| Crystal | Symmetry | Functional | Result |
|---|---|---|---|
| Ba3Ta4TcO15 | P4/mbm | HSE06 | theoretical E_gap 2.47 eV |
| Al3NTe3 | C2221 | r²SCAN+rVV10 | enthalpy of formation -0.69 eV/atom |